Simulation summary

crystal & system & functional & remark & result \\
\hline
glassy InGaZnO$_{4}$ & In atom (neighbours O at 2.01, 2.13, 2.25, 2.49 and 2.58 Å; nearest metal Ga at 3.13 Å; 2.06 Å from the defect) with the most spin in its sphere at an O vacancy (charge +1; the missing O was bonded to 3 In and 1 Zn; nearest metals In at 2.1 Å, In at 2.3 Å, In at 2.4 Å, Zn at 2.4 Å and Zn at 3.0 Å) & LAK on r2SCAN geometries & a learned potential made the glass; it may ionize in a larger cell; this form is never the stable one in HSE06 & s-like net spin within the atom's PAW radius 0.112 electrons; α minus β p-electron population in the atom's PAW sphere 0.063 electrons; d contribution to the atomic spin moment inside the PAW sphere -0.002 electrons \\
a-InGaZnO (In:Ga:Zn = 3:2:1) & O atom (neighbours Zn at 2.01 Å (which has 4 O), In at 2.14 Å (6 O), In at 2.16 Å (5 O), Ga at 2.32 Å (4 O); 2.41 Å from the defect) at an O vacancy (charge +1; the missing O was bonded to 1 In, 1 Ga and 2 Zn; nearest metals Ga at 1.9 Å, Zn at 2.2 Å, Zn at 2.2 Å, In at 2.4 Å and In at 3.5 Å) & r²SCAN & a learned potential made the glass; it may ionize in a larger cell; this form is never the stable one in HSE06 & s-like net spin within the atom's PAW radius 0.009 electrons; α minus β p-electron population in the atom's PAW sphere 0.084 electrons \\
a-InGaZnO (In:Ga:Zn = 2:1:1) & O atom (neighbours Ga at 1.88 Å (which has 3 O), In at 2.15 Å (6 O), In at 2.16 Å (5 O); 2.87 Å from the defect) at an O vacancy (charge +1; the missing O was bonded to 1 In and 2 Ga; nearest metals Ga at 1.8 Å, In at 2.0 Å, Ga at 2.2 Å, Zn at 3.4 Å and In at 3.6 Å) & r²SCAN & a learned potential made the glass; this form is never the stable one in HSE06 & s-like net spin within the atom's PAW radius 0.005 electrons; α minus β p-electron population in the atom's PAW sphere 0.038 electrons \\
glassy Ga$_{2}$O$_{3}$ & Ga atom (neighbours O at 1.86, 1.88, 1.89 and 1.92 Å; nearest metal Ga at 2.99 Å; 3.99 Å from the defect) at an O vacancy holding one H (charge 0; as H on metal; the missing O was bonded to 3 Ga; nearest metals Ga at 1.2 Å, Ga at 1.8 Å, Ga at 2.5 Å, Ga at 3.1 Å and Ga at 3.2 Å) & HSE06 on r2SCAN geometries & a learned potential made the glass; this form is never the stable one in HSE06 & s-like net spin within the atom's PAW radius 0.002 electrons; α minus β p-electron population in the atom's PAW sphere 0.002 electrons; d contribution to the atomic spin moment inside the PAW sphere 0.001 electrons \\